First-principles data

formula  symmetry  method  remark  result
CuGa5Te8  P-42m, #111  r2SCAN+rVV10  -  E_above_hull 7 meV per atom; atomisation energy per atom 3.17 eV atom⁻¹; mass density 5.72 g/cm3; formation energy with SOC -0.355 eV atom⁻¹
SrAs  P-62m  HSE  -  calculated minimum direct band gap 1.52 eV; calculated energy gap including spin-orbit interaction 0.58 eV
Sr4Fe3IrO12  P4/m, #83  r2SCAN+U  -  magnitude of the spin contribution to the iridium magnetic moment in the presence of SOC 1.04 μB; total spin magnetic moment with spin-orbit coupling 6.83 μB per formula unit
MgZnSi2P4  I-4, #82  r²SCAN  -  bulk modulus B 86 GPa
Ba2ScMoO6  P42/mnm, #136  r2SCAN+U  -  mean net atomic charge of Ba from Bader analysis 1.58 e; mean net atomic charge of Sc from Bader analysis 2.09 e; mean net atomic charge of Mo from Bader analysis 2.64 e; mean net atomic charge of O from Bader analysis -1.31 e
HfZrCo2H6  Amm2, #38  r²SCAN  -  n(Hf 5d) per atom summed over filled states 3.1; occupied Hf 5d band centre relative to EF -4.30 eV; n(Zr 4d) per atom summed over filled states 3.1; occupied Zr 4d band centre relative to EF -4.00 eV; n(Co 3d) per atom summed over filled states 7.9; occupied Co 3d band centre relative to EF -2.57 eV
Mg2Au4Zn  C2/m, #12  r²SCAN  -  CIELAB lightness L* 89; CIE a* 4; CIELAB b* 3; C*ab 5
C12H8Br2N4Ni  P-1, #2  r2SCAN+rVV10  -  effective density of states in the valence band at 300 K 8.3e+19 cm⁻³; spacing between the uppermost valence band and the next one of like spin 0.11 eV; energy separation between the spin-up and spin-down valence-band maxima 0.08 eV
Ni3PtSi4  Pmm2, #25  r²SCAN  -  bulk resistivity times mean free path along the axis where the product is largest 21.0 ×10⁻¹⁶ Ω m²
TaRh2Ir8  C2/m, #12  r²SCAN  -  Ta 5d projected DOS at the Fermi level (states/eV per Ta atom) 0.37; Rh 4d projected DOS at the Fermi level (states/eV per Rh atom) 1.11; Ir 5d projected DOS at the Fermi level (states/eV per Ir atom) 0.83
KCo(HCO2)3  P6322, #182  r2SCAN+U  -  n(K 3p) per atom summed over filled states 6.0; occupied K 3p band centre relative to the VBM -11.96 eV; n(Co 3d) per atom summed over filled states 7.2; occupied Co 3d band centre relative to the VBM -2.00 eV; n(H 1s) per atom summed over filled states 0.8; occupied H 1s band centre relative to the VBM -5.95 eV
CaPdPtGe2  P4/nmm, #129  r²SCAN  -  density of states at the Fermi level with spin-orbit coupling 0.42 per eV per atom
Ag2MnSnSe4  Pmn21, #31  r2SCAN+rVV10  -  E_above_hull 22 meV per atom; atomisation energy per atom 3.43 eV atom⁻¹; mass density 5.52 g/cm3; formation energy with SOC -0.422 eV atom⁻¹
Th2Ga2Te  R-3m  r2SCAN+rVV10  -  plasma energy 3.16 eV; Fermi velocity vF (rms) 4.68 ×10⁵ m/s; resistivity–mean free path product (ρλ) 24.9 ×10⁻¹⁶ Ω m²; minimum plasma frequency 2.14 eV; max. plasma freq. 3.56 eV; ρλ along the most favorable axis 20.5 ×10⁻¹⁶ Ω m²
C30H15IN9  P1, #1  r2SCAN+rVV10  -  dE_g/dP -88.1 meV/GPa; calculated dE_g/d ln V 0.94 eV; calculated derivative of the smallest direct gap with respect to ln V 0.56 eV; bulk modulus of elasticity 10.7 GPa
NbV2Al  P4/mmm, #123  r²SCAN  -  distance between the nearest niobium and vanadium atoms 2.72 Å; distance between the nearest vanadium and aluminum atoms 2.72 Å
MgMnP2O7  P-1, #2  HSE  -  calculated minimum direct band gap 5.68 eV
Ce3MgAlS7  P63, #173  r²SCAN  -  depth of the opposite-spin VBM below the overall VBM 1.28 eV; opposite-spin conduction band edge above the CBM 0.56 eV
RbWBr6  C2/c, #15  r2SCAN+U+rVV10  -  mean atomic volume 31 Å^3/atom
La3Ga5NbO14  C2, #5  r²SCAN  elastically unstable  mass density 5.88 g/cm3
Ni4PtCu15  P4/mmm, #123  r²SCAN  -  average Bader volume of Ni 11.4 Å3; average Bader volume of Pt 17.4 Å3; average Bader volume of Cu 11.0 Å3
BaNiCuSi  P63mc, #186  r²SCAN  -  distance between the nearest nickel and silicon atoms 2.37 Å; distance between the nearest copper and silicon atoms 2.40 Å; distance between the nearest barium and copper atoms 3.14 Å
V3Fe4  R-3  r²SCAN  -  vanadium site moment -1.39 μB
Ba5CaMg6  Immm, #71  r²SCAN  -  shear elastic modulus 10.3 GPa; Young's modulus E 25.8 GPa; lateral contraction ratio ν 0.26; mass density 3.02 g/cm3; bulk modulus of elasticity 17.7 GPa; universal elastic anisotropy (AU) 2.4